Q: What does ωB97X-D3(BJ) give for an intermediate of the gas-phase reaction Zr(N(CH3)2)4 + cyclo[NHSiH2NHSiH2] → Zr(NHSiH2NHSiH2N(CH3)2)(N(CH3)2)3 (singlet, with both the old and the new bonds; second reactant: a molecular model of a silazane ring of two Si; surface modeled: silicon nitride)?
A: The Zr···Si separation in the additional bonding contact between the reactants is 2.86 angstrom, the Zr-Si MBO (additional reactant–reactant bond) is 0.19, the Zr···H separation in the additional bonding contact between the reactants is 2.38 angstrom, the Zr-H MBO (additional reactant–reactant bond) is 0.17 and the sum of Hirshfeld charges on the atoms of the first reactant is 0.08 e.

Q: What does harmonic transition-state theory on rev-vdW-DF2 give for the reaction RuO(OH)* + H* → RuO* + H2O* on Ru(0001) (remark: this method missed its lab check on barriers; the saddle is only one stage's, and another may be higher; DFT didn't follow the whole path; the saddle is mainly another motion than the bond's breaking)?
A: The 200 °C forward rate constant per site at unit coverages, log10(k/s⁻¹) is 0.2, the 300 °C forward rate constant per site at unit coverages, log10(k/s⁻¹) is 2.6, the 400 °C forward rate constant per site at unit coverages, log10(k/s⁻¹) is 4.3 and the log10 of the reverse rate constant in s⁻¹ at 300 °C, per site at unit coverages is 8.6.

Task: estimate the ωB97M-V/C-PCM//B3LYP-D4 result for the aq. reaction producing SiH(OH)(SiH₃)₂ + GeH₄ from H₂O + SiH(GeH₃)(SiH₃)₂ (undissociated molecules at 1 mol/L in pure water, no explicit solvent) (remark: checked against only a few measurements).
Answer: Gibbs free energy of reaction at 25 °C -49.6 kJ/mol

Q: What does PBEsol ΔSCF on r2SCAN geometries give for Cl_O-F_O in baddeleyite (zirconium oxide) (charge +2, on the O site with 3 Zr at 2.05 to 2.16 Å, atom: F with 3 Zr at 2.16 to 2.43 Å, 4 O at 2.54 to 2.63 Å and 1 Cl at 2.71 Å, part of the defect) (remark: such values missed their lab check, which had only other elements)?
A: The F 1s core-level binding energy shift relative to substitutional F on the O site in charge state +1 is -0.12 eV.

Task: estimate the scalar-relativistic MP2 result for the Si + Xe system (two neutral atoms in free space) (lowest electronic state found, relative to the separate atoms) (remark: not checked against measurements).
Answer: interaction energy ΔE_int at 1 Å 146.5 eV, interaction energy ΔE_int at 1.1 Å 103.2 eV, interaction energy ΔE_int at 1.2 Å 73.40 eV, interaction energy ΔE_int at 1.3 Å 52.02 eV, interaction energy ΔE_int at 1.4 Å 36.55 eV and interaction energy ΔE_int at 1.5 Å 25.46 eV

Q: What does r2SCAN + T-matrix and Boltzmann transport give for interstitial B in C [Fd-3m] (charge -1, no free-carrier scattering) (remark: this method missed its lab check on dopants that give free carriers)?
A: The threshold defect concentration (10% decrease in lattice thermal conductivity κ_lat, 300 K) is 2.4e+18 per cm³ and the threshold defect concentration (50% decrease in lattice thermal conductivity κ_lat, 300 K) is 3.6e+19 per cm³.

Task: estimate the r2SCAN+rVV10 result for rutile TiO2 with 1 La for Ti and 1 V for Ti in 8 formula units (lowest arrangement found, stress-free, space group P1) (remark: not checked against measurements; the rutile cell is partly reconstructed).
Answer: calculated band gap 2.53 eV

Task: estimate the PBEsol on r2SCAN+rVV10 geometries result for a freestanding (-111)-oriented monoclinic ZrO₂ (P21/c) thin film with a thickness of 6 cation layers (bare, doped with 1 Si for Zr per 44 Å² cell, dopants in the outermost cation layer) (remark: the same calculation in r2SCAN+rVV10 missed its lab check).
Answer: segregation energy relative to the film center (negative = favorable) -1.111 eV per Si